formula	case	method	remark	preferred areal density based on per-molecule energy (2.48 versus 3.73) [molecules/nm²]
pristine (001) facet of monoclinic-phase ZrO₂	ordered monolayer of the amine C6H7N (R-NH2 → RNH2*, R = phenyl)	r²SCAN+rVV10 on rev-vdW-DF2 geometries	this kind of calculation missed its lab check; at one density or more, includes a rearrangement of the surface	2.48